First-principles data

PBEsol on HSE06 geometries run on 4H-SiC (P63mc), B on Si's site next to Mg on Si's site, 4H polytype, charge 0, spin 3/2, on the quasi-cubic site of Si and the quasi-cubic site of Si, about C1 symmetry, nucleus: Si with 4 C at 1.85 to 1.88 Å, 5.08 Å from the atom with the most spin (remark: the ground state is unsure; the isotropic part lacks core polarization) finished: isotropic part of the ²⁹Si hyperfine tensor = 6.19 MHz, anisotropic ²⁹Si hyperfine constant b (A∥ = a + 2b) = -0.43 MHz
PBEsol on HSE06 geometries run on hafnon (HfSiO4), interstitial H atom paired with substitutional Al on the Si site (H_i–Al_Si), charge -1, spin 1/2, about C1 symmetry, nucleus: Si with 4 O at 1.63 to 1.64 Å, 1.95 Å from the atom with the most spin (remark: this charge is never the stable one; the isotropic part lacks core polarization) finished: isotropic part of the ²⁹Si hyperfine tensor = 15.4 MHz, anisotropic ²⁹Si hyperfine constant b (A∥ = a + 2b) = -2.01 MHz
HSE run on beta-Si3N4, substitutional Hf on the Si site paired with substitutional B on the Si site (Hf_Si–B_Si), charge 0, spin 1/2, about Cs symmetry, nucleus: Si with 4 N at 1.69 to 1.76 Å, 1.76 Å from the atom with the most spin (remark: the isotropic part lacks core polarization) finished: isotropic part of the ²⁹Si hyperfine tensor = 23.8 MHz, anisotropic ²⁹Si hyperfine constant b (A∥ = a + 2b) = 0.40 MHz
PBEsol on HSE06 geometries run on α-quartz SiO2 (P3221), Mg on Si's site next to interstitial Li, charge +1, spin 1, about C2 symmetry, nucleus: Si with 4 O at 1.60 to 1.63 Å, 3.69 Å from the atom with the most spin, mean of 2 alike (remark: the ground state is unsure; the isotropic part lacks core polarization) finished: isotropic part of the ²⁹Si hyperfine tensor = 2.43 MHz, anisotropic ²⁹Si hyperfine constant b (A∥ = a + 2b) = -0.20 MHz
DD-PBE0 on HSE06 geometries run on zinc-blende SiGe, substitutional Hg on the Si site (Hg_Si), an ordered alloy, charge +1, spin 3/2, about Td symmetry, nucleus: Si with 4 Ge at 2.40 Å, 7.87 Å from the atom with the most spin, mean of 12 alike (remark: the ground state is unsure; probably depends on the cell's size; sensitive to the k-mesh; the isotropic part lacks core polarization) finished: isotropic part of the ²⁹Si hyperfine tensor = -1.38 MHz, anisotropic ²⁹Si hyperfine constant b (A∥ = a + 2b) = -0.83 MHz
HSE run on diamond cubic Si (Fd-3m), interstitial Ti atom (Ti_i), charge 0, spin 1, about C3v symmetry, nucleus: Si with 4 Si at 2.34 to 2.35 Å, 4.52 Å from the atom with the most spin, mean of 6 alike (remark: the ground state is unsure; the isotropic part lacks core polarization) finished: isotropic part of the ²⁹Si hyperfine tensor = -5.10 MHz, anisotropic ²⁹Si hyperfine constant b (A∥ = a + 2b) = -0.18 MHz
DD-PBE0 on HSE06 geometries run on baddeleyite-type HfO2, interstitial Li atom paired with substitutional Si on the Hf site (Li_i–Si_Hf), charge 0, spin 1/2, about C1 symmetry, nucleus: Si with 3 O at 1.64 to 1.67 Å and 1 Li at 2.36 Å, part of the defect and with the most spin (remark: this charge is never the stable one; the isotropic part lacks core polarization) finished: isotropic part of the ²⁹Si hyperfine tensor = -1313 MHz, anisotropic ²⁹Si hyperfine constant b (A∥ = a + 2b) = -62.0 MHz